monoclinic HfO2 in P21/c, interstitial B, charge -1, C1 symmetry by RPBE at r2SCAN's lattice -> B–O bond length at the defect 1.416 Å
gaseous trimethoxyborane (B(OMe)3), B atom (bonded to 3 O), isolated gas-phase molecule by r2SCAN+rVV10 -> r(B-O) 1.36 Å
low quartz (SiO<sub>2</sub>), B<sub>i</sub> center, charge state -1, C1 symmetry by RPBE at r2SCAN's lattice -> B–O bond length at the defect 1.319 Å
Si2N2O in Cmc21, B on Si's site next to a vacancy of N, charge 0, C1 symmetry by PBEsol at r2SCAN's lattice -> B–O bond length at the defect 1.385 Å